Ca$_8$PtIn$_2$ (space group #2)
functional: HSEsol
density of states within about 0.4 eV of the Fermi level: 0.579 states/eV per atom